Calculated properties

[SOGGA] Ag₃Nb (Fm3̄m, no. 225): density of states N(E) averaged over approximately EF ± 0.2 eV = 0.431 states/eV per atom, mean Fermi speed = 4.025 10⁵ m/s
[r²SCAN] Cd₂PbK₂Te₄ (C2/m, no. 12), uniaxial [100] strain of +2%, laterally clamped: ΔE vs. the undeformed cell = 1.583 meV per atom, stress along the uniaxial loading direction (positive for tension) = 0.791 GPa
[vdW-DF-C09] PtHf₂S₄Te₂ (P3m1, no. 156): density of states N(E) averaged over approximately EF ± 0.2 eV = 0.181 states/eV per atom
[BEEF-vdW] PbHg3Te4 (P-43m) (remark: without LO-TO splitting): highest Γ-point phonon frequency = 107 cm^-1
[HSE06] Y4AsSb3 (Cmmm) (remark: doubtful: it includes the strain energy of another functional's geometry): ΔHf = -1.48 eV per atom
[GGA-PBEsol] GaCd₂AgTe₄ (I4̄2m, no. 121): me* = 0.05 m_0
[r²SCAN] URbO₃Cl (P2₁/m, no. 11), uniaxial [100] strain of +3%, laterally clamped: mean nearest-neighbour (NN) spacing = 2.261 Å, distance from rubidium to the closest atom in its first coordination shell = 2.916 Å, maximum distance from Rb to its first-shell neighbors = 3.737 Å
[GGA-PBEsol] NbMoTi2O8 (C222), -1.5% biaxial strain in the (001) plane: V/N = 11.8 Å3/atom
[r²SCAN] Au₂Mo₃ (I4/mmm, no. 139), in the Nb₃Au₂ lattice: density of states N(E) averaged over approximately EF ± 0.2 eV = 0.612 states/eV per atom, Hill-averaged shear modulus GH = 52.18 GPa, Young's modulus (Voigt–Reuss–Hill average) = 135.2 GPa, second-order elastic constant C11 = 165.0 GPa, second-order elastic constant C12 = 109.5 GPa, second-order elastic constant C13 = 74.84 GPa
[r²SCAN] Si₅S₆ (C2/m, no. 12): density of states N(E) averaged over approximately EF ± 0.4 eV = 0.282 states/eV per atom
[AM05] Ag2CuSiO4 (I-4): V/N = 12.8 Å3/atom
[MACE-MPA-0+D3(BJ) (machine-learned potential)] CClF3 (Cmc21), at 1.5 GPa (remark: doubtful: it relaxed to a cell whose proportions differ from the given one's by over 8%): V/N = 14.8 Å3/atom
[GGA-PBEsol] GeSi3C3Sn (P3m1), -3% uniaxial strain along [0001]: density of states N(E) averaged over approximately EF ± 0.4 eV = 0.122 states/eV per atom, stress along the uniaxial loading direction (positive for tension) = -8.157 GPa
[EAM (force field)] NiMo₂W (P4/mmm, no. 123): B0 = 122 GPa
[HSE06+D3(BJ)] Sb3Se4 (R-3m), -3.6% uniaxial strain along [11-20]: density of states N(E) averaged over approximately EF ± 0.2 eV = 0.198 states/eV per atom
[HSE06] Ga2BNP2 (Cm): calculated bandgap = 1.09 eV
[N12] FeSi-type chromium monogermanide, uniaxial strain ∥ [111]: +0.75%: magnetic moment per atom = 0.35 μ_B/atom
[r2SCAN0] C₁₆Co₂F₂₄Se₈ (P1̄, no. 2), in the C₁₆Co₂F₂₄S₈ lattice (remark: doubtful: the run may have ended in a false, metastable or unconverged electronic or spin state): calculated lowest direct bandgap = 1.202 eV, maximum site-projected spin moment = 1.187 μ_B
[RS-DDH] C₁₀H₁₆O₅ (P1, no. 1), pressure: 0.5 GPa: calculated bandgap = 9.19 eV
[MACE-MPA-0 (machine-learned potential)] MnFe2PdPt2 (P4mm), on the lattice of MnFe2PdNi2: second-order elastic constant C44 = 180.4 GPa, isotropic Poisson ratio (VRH) = 0.316, longitudinal sound velocity vl (polycrystalline) = 5.818 km/s, transverse acoustic velocity vT in polycrystalline form = 3.018 km/s, elastic-constant Debye temperature TD = 431.1 K
[PBEsol+SOC] Fe7Co2 (P-3m1): magnetic moment per atom = 2.28 μ_B/atom
[TPSS] HfGeSi₂O₈ (P3, no. 143): calculated lowest direct bandgap = 4.808 eV
[GGA-PBEsol] La₅As₄Bi (R3̄m, no. 166): V/N = 29.7 Å3/atom
[r²SCAN] SnNaF₂Br (P2₁/m, no. 11): calculated lowest direct bandgap = 3.658 eV